First-principles data

At the hybrid DFT (HSE06) level, LaIr2 [Fd-3m] shows a theoretical VBM–CBM gap of 0.00 eV. Measurements on it find a band gap of 0 eV (a metal, no gap).